{"formula": "InAl3O6", "sg": "Cm, No. 8", "case": "(001) plane strained biaxially by +1%", "xc": "PW91", "electron band mass [mₑ]": 0.33}
{"formula": "rhombohedral AlF3", "xc": "optB88-vdW", "electron band mass [mₑ]": 1.34}
{"formula": "LiPO2", "sg": "P4mm, No. 99", "xc": "PBE", "electron band mass [mₑ]": 0.57}
{"formula": "Ge2CO6", "sg": "C222, No. 21", "xc": "PBE", "electron band mass [mₑ]": 0.54}
{"formula": "Pb2HfTiO6", "sg": "P4mm, No. 99", "xc": "PBE", "remark": "doubtful", "electron band mass [mₑ]": 1.05}
{"formula": "YSc2AlN4", "sg": "Cm", "case": "-1.5% biaxial strain in the (100) plane", "xc": "r2SCAN+rVV10", "electron band mass [mₑ]": 0.29}
{"formula": "21R-SiC", "sg": "R3m, No. 160", "case": "+4.5% shear, axes [11-20] and [1-100]", "xc": "PBEsol", "electron band mass [mₑ]": 0.43, "expt.": "unstrained SiC (phase not stated): electron mass = 0.6 m_e (mean value)"}
{"formula": "TiGeSi2N4O2", "sg": "P1", "xc": "LDA", "remark": "doubtful", "electron band mass [mₑ]": 1.34}
{"formula": "Sc2InGa2N5", "sg": "R-3m, No. 166", "xc": "PBE", "electron band mass [mₑ]": 0.43}
{"formula": "Tl2SeBr6", "sg": "Fm-3m", "xc": "PBEsol", "electron band mass [mₑ]": 0.30}
{"formula": "Cd2Sc2AlGaO8", "sg": "Pm, No. 6", "xc": "PBEsol", "electron band mass [mₑ]": 0.37}
{"formula": "In2GaAlO6", "sg": "P-6m2", "case": "-1% biaxial strain in the (11-20) plane", "xc": "rSCAN", "electron band mass [mₑ]": 0.26}
{"formula": "InAl5P6", "sg": "Cm, No. 8", "case": "in the GaAl5P6 lattice", "xc": "PBE", "remark": "doubtful", "electron band mass [mₑ]": 0.34}
{"formula": "Hf2IrAgSn2", "sg": "R3m, No. 160", "case": "ε = +1.6% along [1-100], all other strain components zero", "xc": "LDA", "remark": "doubtful", "electron band mass [mₑ]": 0.43}
{"formula": "Pb3Tl2O5F2", "sg": "I4/mmm, No. 139", "case": "in the Pb3In2O5F2 lattice", "xc": "r2SCAN", "electron band mass [mₑ]": 0.48}
{"formula": "rhombohedral Ba2BiTaO6", "case": "(0001) plane strained biaxially by +1.6%", "xc": "PBEsol", "electron band mass [mₑ]": 0.50}
{"formula": "YLuSi2O7", "sg": "C2/m, No. 12", "xc": "PBE", "electron band mass [mₑ]": 0.49}
{"formula": "ScPb2NbO6", "sg": "Pmm2, No. 25", "xc": "mBJ", "remark": "doubtful", "electron band mass [mₑ]": 1.17}
{"formula": "GeSiO4", "sg": "P6_3, No. 173", "case": "at 6 gigapascals", "xc": "PBE", "electron band mass [mₑ]": 0.53}
{"formula": "rock-salt AgBr", "sg": "Fm-3m, No. 225", "case": "+1% biaxial strain parallel to (111), zero out-of-plane strain", "xc": "GFN1-xTB (tight binding)", "electron band mass [mₑ]": 0.63, "expt.": "unstrained AgBr (Fm-3m): electron mass = 0.29 m_e (polaron)"}
{"formula": "Ca2SiO4", "sg": "P2_1/c, No. 14", "case": "uniaxial strain ε = -4.5% along [100]", "xc": "PBEsol", "electron band mass [mₑ]": 0.47}
{"formula": "Sc3In2N5", "sg": "R-3m, No. 166", "case": "uniaxial strain ε = -2.4% along [0001]", "xc": "PBEsol", "electron band mass [mₑ]": 0.62}
{"formula": "Pb2ZrTiO6", "sg": "Pmm2, No. 25", "xc": "LDA+U", "electron band mass [mₑ]": 0.30}
{"formula": "BN", "sg": "P-6m2", "case": "+3% biaxial strain in the (0001) plane, other dimensions held", "xc": "GFN1-xTB (tight binding)", "remark": "doubtful", "electron band mass [mₑ]": 1.60}
{"formula": "WMoTe4", "sg": "P-6m2, No. 187", "case": "(0001) plane strained biaxially by +0.5%", "xc": "LDA+SOC", "electron band mass [mₑ]": 0.46}
{"formula": "CaPbSn2O6", "sg": "Amm2, No. 38", "case": "at 4 gigapascals", "xc": "PBE", "electron band mass [mₑ]": 0.52}
{"formula": "TiSiC2", "sg": "P3m1, No. 156", "xc": "PBE", "electron band mass [mₑ]": 0.78}
{"formula": "Al2Ga2P3As", "sg": "Pm, No. 6", "case": "uniaxial strain ε = -1.6% along [100]", "xc": "PBE", "electron band mass [mₑ]": 0.30}
{"formula": "Sc2Ga2SiO8", "sg": "C2/m, No. 12", "xc": "PBEsol", "electron band mass [mₑ]": 0.47}
{"formula": "In2GaAl2N5", "sg": "R3m, No. 160", "xc": "LDA", "electron band mass [mₑ]": 0.15}
{"formula": "zircon-type CaCrO4", "xc": "revPBE", "electron band mass [mₑ]": 1.49}
{"formula": "GaTe", "case": "sheet", "xc": "PBEsol", "electron band mass [mₑ]": 0.27}